LAK on r2SCAN geometries gives an O atom (neighbours Ga at 1.82 Å (which has 4 O), In at 2.04 Å (4 O), In at 2.18 Å (5 O); 2.54 Å from the defect) at an O vacancy holding one H (charge +1; as H on metal; the missing O was bonded to 3 In and 1 Ga; nearest metals In at 1.9 Å, In at 2.2 Å, In at 2.6 Å, Ga at 2.7 Å and In at 3.8 Å) in amorphous In-Ga-Zn oxide (In:Ga:Zn = 3:2:1) (remark: such values missed their lab check; a learned potential made the glass) a quadrupole coupling C_Q of ¹⁷O of 5.41 MHz and a field-gradient asymmetry η of 0.43.